{"compound": "Si: silicon with 2 O and 2 P added, and 2 Si removed, in charge state +1, structure 4c76b0", "method": "PBEsol", "energy difference ΔE with respect to the starting configuration [eV]": -2.06}